DFT-r2SCAN gives CaO10SrTi4 [P1, No. 1] (-2% biaxial strain in the (100) plane) a mean electron effective mass of 1.21 m_e.

r2SCAN+D3(BJ) gives PNS2Cl6 [Immm] a mean electron effective mass of 0.76 m_e.

AM05 gives monoclinic aluminum orthoniobate [C2/m, No. 12] (+1.6% uniaxial strain along [010]) a mean electron effective mass of 1.23 m_e.

DFT-PBEsol predicts that Hf2O10TiZr2 [R3m, No. 160] has a mean electron effective mass of 3.03 m_e.

DFT-r2SCAN gives Cu2O8Ti3 [C2/m, No. 12] (remark: doubtful) a mean electron effective mass of 3.28 m_e.

DFT-HSE06 predicts that H4MgRb2 [I4/mmm, No. 139] has a mean electron effective mass of 0.43 m_e.

DFT-HSE06 gives Cs2LiNF6 [Fm-3m] (at 9 GPa) a mean electron effective mass of 1.66 m_e.

DFT-PBEsol gives HfPb2S4 [Pbam, No. 55] (remark: doubtful) a mean electron effective mass of 0.47 m_e.

DFT-HSE06 predicts that SiC [P3m1] (-1% biaxial strain in the (11-20) plane) has a mean electron effective mass of 0.35 m_e. As measured, unstrained SiC (α, P63mc) has an electron mass of 0.6 m_e (averaged effective mass).

DFT-r2SCAN gives ordered Mo0.5W0.5O3 [P4mm, No. 99] (-2.4% uniaxial strain along [110]) (remark: doubtful) a mean electron effective mass of 0.28 m_e.

SG4 predicts that BrNa6O5P [F-43m, No. 216] has a mean electron effective mass of 0.42 m_e.

vdW-DF gives FGeKO3Sr [P-6m2, No. 187] a mean electron effective mass of 0.57 m_e.

DFT-r2SCAN predicts that FLi3S3Te [R3m, No. 160] has a mean electron effective mass of 0.46 m_e.

DFT-PBEsol predicts that SrO2 [Pa-3] has a mean electron effective mass of 1.80 m_e.

DFT-PBEsol predicts that NbO10SbTa2 [Pm, No. 6] (+4.5% biaxial strain in the (010) plane, other dimensions held) (remark: doubtful) has a mean electron effective mass of 1.36 m_e.

DFT-PBEsol predicts that HgMgTe3Zn [Imm2, No. 44] has a mean electron effective mass of 0.07 m_e.

DFT-PBEsol gives a sheet of Sn2SeTe a mean electron effective mass of 0.09 m_e.

DFT-r2SCAN predicts that cubic perovskite caesium lead bromide (-1.5% uniaxial strain along [001]) has a mean electron effective mass of 0.22 m_e.

rMS-RPBEl predicts that Al6O12Pb4Te [I-43m, No. 217] has a mean electron effective mass of 0.79 m_e.

DFT-HSE06 predicts that open-framework elemental silicon (Si24) [Cmcm, No. 63] (+0.8% uniaxial strain along [001]) has a mean electron effective mass of 0.29 m_e. Experimentally, unstrained Si (phase not stated) has an electron mass of 0.19 m_e (light electrons (smaller of two masses)).

BEEF-vdW predicts that sodium hydroselenide [P21/m, No. 11] has a mean electron effective mass of 0.28 m_e.

DFT-r2SCAN predicts that O8SSeTe2 [Cm, No. 8] (-2.4% uniaxial strain along [100]) has a mean electron effective mass of 0.56 m_e.

DFT-r2SCAN gives Ag2F5OP [Imm2, No. 44] a mean electron effective mass of 0.58 m_e.

rVV10 gives C8H6S2 [P21/c, No. 14] (-1.5% uniaxial strain along [001]) a mean electron effective mass of 2.73 m_e.

DFT (LDA) gives BaSrAu2S2F2 [P4mm] a mean electron effective mass of 0.26 m_e.

HSE06+D3(BJ) predicts that C16H15 [P-1, No. 2] (remark: doubtful: the cell isn't fully relaxed) has a mean electron effective mass of 1.89 m_e.

TASK predicts that BiCuSSi [R3m, No. 160] has a mean electron effective mass of 0.21 m_e.

MVS gives Al3Ga5Se5Te3 [P3m1, No. 156] (at 0.5 GPa) a mean electron effective mass of 0.59 m_e.

DFT-PBEsol gives Cd2InLiSe4 [I-42m, No. 121] (+3% biaxial strain in the (001) plane, other dimensions held) a mean electron effective mass of 0.12 m_e.

v2-sregTM predicts that HgS3SeZn3 [Amm2, No. 38] has a mean electron effective mass of 0.14 m_e.

DFT-r2SCAN gives ZrSnSe2S2 [P-4] a mean electron effective mass of 0.65 m_e.

DFT-HSE06 gives BaCs2Pb2Te4 [C2/m, No. 12] (+1.2% shear strain between [001] and [010]) a mean electron effective mass of 0.30 m_e.